We ran r²SCAN+rVV10 on C5H15Cl2NPW [P-1] and found that its electrons per atom (filled shells, N 2p) is 3.9, its band centre from the valence band top (filled shells, N 2p) is -4.64 eV, its electrons per atom (filled shells, H 1s) is 0.6, its band centre from the valence band top (filled shells, H 1s) is -5.45 eV, its electrons per atom (filled shells, W 5d) is 4.4 and its band centre from the valence band top (filled shells, W 5d) is -1.90 eV.

We ran r2SCAN on LiCaGdS3 [C2/m] and found that its electrons per atom (filled shells, Gd 5d) is 1.9, its electrons per atom (filled shells, Gd 4f) is 7.1, its band centre from the valence band top (filled shells, Gd 4f) is -4.01 eV, its electrons per atom (filled shells, S 3p) is 5.0 and its band centre from the valence band top (filled shells, S 3p) is -1.75 eV.

When Tl2PbPo2 [R-3m] is calculated with r²SCAN+rVV10, the electrons per atom (filled shells, Pb 6p) is 1.8, the band centre from the valence band top (filled shells, Pb 6p) is -2.90 eV, the electrons per atom (filled shells, Po 6p) is 4.3 and the band centre from the valence band top (filled shells, Po 6p) is -2.09 eV.

When Ta4Sb [I4/m] is calculated with r2SCAN, the electrons per atom (filled shells, Ta 5d) is 4.1, the band centre from the Fermi level (filled shells, Ta 5d) is -2.10 eV, the electrons per atom (filled shells, Sb 5s) is 1.4, the band centre from the Fermi level (filled shells, Sb 5s) is -10.83 eV, the electrons per atom (filled shells, Sb 5p) is 3.4 and the band centre from the Fermi level (filled shells, Sb 5p) is -4.51 eV.